First-principles data

CoCuInBi in Pmc21 was studied in PBEsol, where its atomic volume equals 18 A^3/atom. MnCuFe8Pd4Ni2 in I4/mmm was studied in PBEsol, where its atomic volume equals 12 A^3/atom.